Within TPSS, Ni4GeSi3 (space group R3) (-2.4% biaxial strain in the (0001) plane) is found to have a density of states within about 0.2 eV of the Fermi energy of 0.372 states/eV per atom.